At the r2SCAN level, orthorhombic CuZnSnO₄ (space group No. 74) shows a phonon free energy at 50 K of 64 meV atom⁻¹, a phonon free energy at 100 K of 62 meV atom⁻¹, a phonon free energy at 200 K of 53 meV atom⁻¹, a phonon free energy at 298 K of 36 meV atom⁻¹, a phonon free energy at 600 K of -51 meV atom⁻¹ and a phonon free energy at 1000 K of -223 meV atom⁻¹.
According to r2SCAN, tetragonal BaLa₂ZnO₅ (space group No. 140) has a phonon free energy at 50 K of 45 meV atom⁻¹, a phonon free energy at 100 K of 42 meV atom⁻¹, a phonon free energy at 200 K of 28 meV atom⁻¹, a phonon free energy at 298 K of 3 meV atom⁻¹, a phonon free energy at 600 K of -111 meV atom⁻¹ and a phonon free energy at 1000 K of -320 meV atom⁻¹.
At the r2SCAN level, hexagonal Zr₅Al₃N (space group No. 193) shows a phonon free energy at 50 K of 41 meV atom⁻¹, a phonon free energy at 100 K of 38 meV atom⁻¹, a phonon free energy at 200 K of 24 meV atom⁻¹, a phonon free energy at 298 K of -1 meV atom⁻¹, a phonon free energy at 600 K of -117 meV atom⁻¹ and a phonon free energy at 1000 K of -330 meV atom⁻¹.
According to r2SCAN, α-FeP₄ has a phonon free energy at 50 K of 63 meV atom⁻¹, a phonon free energy at 100 K of 63 meV atom⁻¹, a phonon free energy at 200 K of 56 meV atom⁻¹, a phonon free energy at 298 K of 43 meV atom⁻¹, a phonon free energy at 600 K of -37 meV atom⁻¹ and a phonon free energy at 1000 K of -198 meV atom⁻¹.
According to r2SCAN, triclinic Ba₂V₂O₇ (space group No. 2) has a phonon free energy at 50 K of 66 meV atom⁻¹, a phonon free energy at 100 K of 63 meV atom⁻¹, a phonon free energy at 200 K of 50 meV atom⁻¹, a phonon free energy at 298 K of 29 meV atom⁻¹, a phonon free energy at 600 K of -72 meV atom⁻¹ and a phonon free energy at 1000 K of -260 meV atom⁻¹.
According to r2SCAN, trigonal Sr₃P₆O₆N₈ (space group No. 147) has a phonon free energy at 50 K of 99 meV atom⁻¹, a phonon free energy at 100 K of 98 meV atom⁻¹, a phonon free energy at 200 K of 91 meV atom⁻¹, a phonon free energy at 298 K of 78 meV atom⁻¹, a phonon free energy at 600 K of 8 meV atom⁻¹ and a phonon free energy at 1000 K of -134 meV atom⁻¹.
At the r2SCAN level, trigonal K₂MgRuH₆ (space group No. 164) shows a phonon free energy at 50 K of 125 meV atom⁻¹, a phonon free energy at 100 K of 123 meV atom⁻¹, a phonon free energy at 200 K of 114 meV atom⁻¹, a phonon free energy at 298 K of 99 meV atom⁻¹, a phonon free energy at 600 K of 27 meV atom⁻¹ and a phonon free energy at 1000 K of -113 meV atom⁻¹.
At the r2SCAN level, ZnSc₂S₄ thiospinel shows a phonon free energy at 50 K of 41 meV atom⁻¹, a phonon free energy at 100 K of 39 meV atom⁻¹, a phonon free energy at 200 K of 25 meV atom⁻¹, a phonon free energy at 298 K of 2 meV atom⁻¹, a phonon free energy at 600 K of -110 meV atom⁻¹ and a phonon free energy at 1000 K of -318 meV atom⁻¹.
At the r2SCAN level, Ta2O5 (space group Pbam) shows a phonon free energy at 50 K of 70 meV atom⁻¹, a phonon free energy at 100 K of 67 meV atom⁻¹, a phonon free energy at 200 K of 56 meV atom⁻¹, a phonon free energy at 298 K of 38 meV atom⁻¹, a phonon free energy at 600 K of -55 meV atom⁻¹ and a phonon free energy at 1000 K of -232 meV atom⁻¹.
According to r2SCAN, tetragonal EuBi₂O₄Br (space group No. 123) has a phonon free energy at 50 K of 45 meV atom⁻¹, a phonon free energy at 100 K of 41 meV atom⁻¹, a phonon free energy at 200 K of 25 meV atom⁻¹, a phonon free energy at 298 K of 0.0 meV atom⁻¹, a phonon free energy at 600 K of -118 meV atom⁻¹ and a phonon free energy at 1000 K of -333 meV atom⁻¹.
According to r²SCAN+rVV10, Ba2ZnSi2S7 (space group C2/c) has a phonon free energy at 50 K of 43 meV atom⁻¹, a phonon free energy at 100 K of 39 meV atom⁻¹, a phonon free energy at 200 K of 22 meV atom⁻¹, a phonon free energy at 298 K of -4 meV atom⁻¹, a phonon free energy at 600 K of -126 meV atom⁻¹ and a phonon free energy at 1000 K of -345 meV atom⁻¹.
According to r²SCAN+rVV10, monoclinic Cs₃GaSe₃ (space group No. 14) has a phonon free energy at 50 K of 16 meV atom⁻¹, a phonon free energy at 100 K of 6 meV atom⁻¹, a phonon free energy at 200 K of -28 meV atom⁻¹, a phonon free energy at 298 K of -73 meV atom⁻¹, a phonon free energy at 600 K of -258 meV atom⁻¹ and a phonon free energy at 1000 K of -562 meV atom⁻¹.
At the r2SCAN level, tetragonal YNi₄As₂ (space group No. 136) shows a phonon free energy at 50 K of 32 meV atom⁻¹, a phonon free energy at 100 K of 29 meV atom⁻¹, a phonon free energy at 200 K of 13 meV atom⁻¹, a phonon free energy at 298 K of -15 meV atom⁻¹, a phonon free energy at 600 K of -142 meV atom⁻¹ and a phonon free energy at 1000 K of -371 meV atom⁻¹.
At the r²SCAN+U level, Ca2CoTeO6 (space group P21/c) shows a phonon free energy at 50 K of 64 meV atom⁻¹, a phonon free energy at 100 K of 63 meV atom⁻¹, a phonon free energy at 200 K of 55 meV atom⁻¹, a phonon free energy at 298 K of 39 meV atom⁻¹, a phonon free energy at 600 K of -47 meV atom⁻¹ and a phonon free energy at 1000 K of -217 meV atom⁻¹.
According to r2SCAN, rhombohedral Sr₂O(CN₂) (space group No. 166) has a phonon free energy at 50 K of 78 meV atom⁻¹, a phonon free energy at 100 K of 75 meV atom⁻¹, a phonon free energy at 200 K of 63 meV atom⁻¹, a phonon free energy at 298 K of 43 meV atom⁻¹, a phonon free energy at 600 K of -56 meV atom⁻¹ and a phonon free energy at 1000 K of -240 meV atom⁻¹.
According to r²SCAN+rVV10, NbF5 (space group Pmc21) has a phonon free energy at 50 K of 56 meV atom⁻¹, a phonon free energy at 100 K of 52 meV atom⁻¹, a phonon free energy at 200 K of 35 meV atom⁻¹, a phonon free energy at 298 K of 10 meV atom⁻¹, a phonon free energy at 600 K of -103 meV atom⁻¹ and a phonon free energy at 1000 K of -310 meV atom⁻¹.